Computed values

We ran HSE06 on a freestanding sheet of ScInSb₆Se₈Te₄ and found that its theoretical E_gap is 0.97 eV.
We ran MS2 on MgHgS2 (space group Cm) (remark: doubtful: it includes the strain energy of another functional's geometry) and found that its enthalpy of formation is -0.84 eV atom⁻¹.
We ran r2SCAN on the (0 1 0) surface plane of GaAl₂AsSb₂ (space group Cm) (8.5 Å film) and found that its ionization potential (IP) is 5.13 eV.
When Al₂SiS (space group I4̄2d) is calculated with MACE-MPA-0 (machine-learned potential), the bulk elastic modulus is 78 GPa.
When Y2Pt8P (space group Cm) is calculated with r2SCAN, the electronic density of states near the Fermi level (within about 0.4 eV) is 0.421 states/eV per atom.
When a Zn(Al) center in Pt₂CuAl (space group P4/mmm) (1 in 8) is calculated with PBEsol, the electronic density of states near the Fermi level (within about 0.4 eV) is 0.237 states/eV per atom.
We ran revTPSS on the (1 0 0) surface plane of RbAuSeS₂ (space group C2/c) (12.1 Å film) (remark: doubtful: it includes the strain energy of another functional's geometry) and found that its E_surf is 0.09 J m-2.
When a neutral Fᵢ center in Cd₄SSeTe₂ (space group Amm2) (32-atom cell) is calculated with PBEsol, the theoretical largest spacing between adjacent energy levels near the Fermi level is 0.545 eV and the theoretical electronic gap between occupied and empty levels is 0.000 eV.